DFT results

WNa2O2F4 (Pbcn) by r²SCAN => nearest-neighbour bond length d(W–O) 1.74 Å, nearest-neighbour bond length d(W–F) 1.93 Å, nearest-neighbour bond length d(Na–F) 2.21 Å
Ir4La2GeP3 (P-4m2) by r²SCAN => nearest-neighbour bond length d(Ir–P) 2.36 Å, nearest-neighbour bond length d(Ir–Ge) 2.43 Å, nearest-neighbour bond length d(La–P) 3.19 Å